Computed values

At the HSE06 hybrid DFT level, Ag substituting for Zn (site 2 of 5) in Ca2NiZn7 (C222) (1 in 21) (remark: doubtful) shows an average DOS within approximately ±0.4 eV of the Fermi level of 0.358 states/eV per atom. At the r2SCAN meta-GGA level, half-Heusler SnCoTa(110) (d_slab = 8.3 Å) shows a mean distance to the closest neighbouring atom of 2.458 Å, a slab thickness between the outermost nuclei of 6.764 Å and a shortest nearest-neighbor distance of 2.366 Å. According to r2SCAN meta-GGA, Hf2N2O (P21/m) has a volume of 12.4 Å³ per atom. According to r2SCAN meta-GGA, Cu3Sc3SiGe2 (P-62m) has an a-axis lattice constant of 6.470 Å, a c lattice constant of 3.932 Å, a density of 5.811 g cm⁻³, a mean distance to the closest neighbouring atom of 2.586 Å and a shortest nearest-neighbor distance of 2.487 Å. At the HISS level, CuAgMg4(100) (I422) (d_slab = 6.5 Å) (remark: doubtful: it includes the strain energy of another functional's geometry) shows a surface energy per unit area of 0.99 J m-2. According to optPBE-vdW, ZnIr6Ti5(001) (Immm) (d_slab = 18.5 Å) has a work function φ of 4.69 eV. According to r2SCAN+D3(BJ), the point defect Au_Ge in GeS2 (P42/nmc) (1-in-8 replacement) has a net spin magnetisation per cell of 1 Bohr magnetons and a maximum local spin moment of 0.104 Bohr magnetons. According to HSE06 hybrid DFT, the point defect In_Au (6-fold site) in Au4PdY (R3m) (1-in-16 replacement) has an average DOS within approximately ±0.4 eV of the Fermi level of 0.369 states/eV per atom. At the HSE06+D3 level, CuC2NH2Br (P-1) shows a calculated band gap of 2.21 eV. According to PET-OMat-S (machine-learned potential), Pt4Pd5Ge4 (I4/m) has a formation energy from the elements of -0.42 eV atom⁻¹. According to SevenNet-l3i5 (machine-learned potential), AlCo3Hf2(10-10) (P63/mmc) (d_slab = 13.0 Å) has a surface energy per unit area of 2.10 J m-2. According to DFT-LDA, the neutral point defect Pd_Sb (9-fold site) in Pd6SrSb4 (P-6m2) (periodic cell with 33 atoms) has an average DOS within approximately ±0.4 eV of the Fermi level of 0.551 states/eV per atom. At the r2SCAN meta-GGA level, the point defect Nb_Ti (site 1 of 3) in Sn2Ti5 (C2/m) (1-in-20 replacement) shows an average DOS within approximately ±0.4 eV of the Fermi level of 1.035 states/eV per atom. At the HSE06 hybrid DFT level, Pb4CdS3Te2 (C2/m) shows a volume of 28.1 Å³ per atom. At the r2SCAN meta-GGA level, the neutral point defect Vac_Cl in double perovskite FeNaCs2Cl6 (Fm-3m) (30-atom supercell, elemental reference states) shows an energy of formation of 1.74 eV. According to r2SCAN meta-GGA, the point defect Y_Mo in MoP (P3m1) (1-in-18 replacement) has an average DOS within approximately ±0.4 eV of the Fermi level of 0.405 states/eV per atom. At the rVV10 level, a neutral Se vacancy in Zr3Se2Te4 (P-3m1) (36-atom cell, from the pure elements) shows an energy of formation of 3.51 eV. According to vdW-DF2, CoLaPoO6(11-20) (P312) (d_slab = 5.2 Å) (remark: doubtful: it includes the strain energy of another functional's geometry) has a surface energy per unit area of 0.52 J m-2. At the r2SCAN meta-GGA level, the neutral point defect Vac_Sb (site 1 of 3) in B6P2AsSb3 (P3m1) (48-atom supercell, elemental reference states) shows an energy of formation of 4.53 eV. At the DFT (PBEsol) level, the point defect In_Zn (9-fold site) in Sn2Zn3Pt2 (P63/mmc) (1-in-18 replacement) shows a substitutional energy of 0.46 eV. At the MS2 level, Al2ScSi2(0001) (P-3m1) (d_slab = 6.2 Å) shows a work function φ of 4.13 eV. At the r2SCAN+D3(BJ) level, Ca2GeS4 (Fddd) shows a volume of 24.6 Å³ per atom. According to HISS, Zn3Ca2Ge(110) (Pmc21) (d_slab = 11.4 Å) has a calculated band gap of 0.00 eV. At the HISS level, In3Ni2 (P-3m1) shows an average DOS within approximately ±0.4 eV of the Fermi level of 0.250 states/eV per atom. According to HSE06+D3(BJ), a sheet of Ga6Te4SeS (Cm) (number of layers: 2) has a calculated lowest direct bandgap of 2.129 eV. According to PBEsol+SOC, Mn substituting for Ru in half-Heusler VRuSb (F-43m) (1 in 8) has a net spin magnetisation per cell of 0.938 Bohr magnetons, a maximum local spin moment of 1.283 Bohr magnetons and a largest single-atom μ_orb (magnitude) of 0.018 Bohr magnetons. At the DD-r2SCANH level, the point defect B_Si in thortveitite-type Y2Si2O7 (1-in-6 replacement) (remark: doubtful) shows a calculated widest gap in the density of states around E_F of 4.655 eV. According to SG4, Bi4Ag11MgSe16 (I-4m2) has an average DOS within approximately ±0.4 eV of the Fermi level of 0.559 states/eV per atom. At the r2SCAN meta-GGA level, ordered In0.2Al0.8As0.2Sb0.8(11-20) (R3m) (d_slab = 6.5 Å) shows a calculated lowest direct bandgap of 0.516 eV. At the evGW0@r2SCAN level, W substituting for Si in Cu2ZnSiS4 (Pmn21) (1 in 4) shows a calculated widest gap in the density of states around E_F of 1.362 eV and a calculated electronic gap between occupied and empty levels of 1.362 eV. Experiment gives undoped Cu2ZnSiS4 (wurtz-stannite, Pmn21) a band gap of 3.1 eV (indirect, E parallel to c, extrapolated to 0 K). At the r2SCAN+rVV10 level, the neutral point defect Vac_Te (site 3 of 4) in ordered Mg0.125Cd0.875Te (Fmm2) (32-atom supercell, elemental reference states) shows an energy of formation of 2.93 eV. According to DFT-LDA, Ag8Ge (I4/mmm) has an average DOS within approximately ±0.2 eV of the Fermi level of 0.249 states/eV per atom.